monoclinic CsAs3O8 [C2/c] | HSE06 | calculated minimum direct energy gap 4.70 eV | calculated band gap with SOC 4.70 eV
tetragonal ordered AlSb0.5P0.5 [I-42d] | HSE06 | calculated minimum direct energy gap 1.80 eV | calculated band gap with SOC 1.70 eV
rhombohedral Pb3(BO3)2 [R-3] | HSE06 | calculated minimum direct energy gap 3.66 eV
monoclinic InSbS4 [P2/m] | HSE06 | calculated minimum direct energy gap 1.48 eV | calculated band gap with SOC 1.12 eV